First-principles data

PbSnSeS (C2) by rev-vdW-DF2 (remark: doubtful: it includes the strain energy of another functional's geometry) -> excess enthalpy over a mechanical mixture of Pmm2 PbSnS2 and Pmm2 PbSnSe2 6.338 meV atom⁻¹
orthorhombic Sn2Pb2SeS3 (Fmm2, no. 42) by LDA (remark: doubtful: the cell and its end members may not have kept one structure) -> excess enthalpy over a mechanical mixture of Pmm2 PbSnS2 and Pmm2 PbSnSe2 4.175 meV atom⁻¹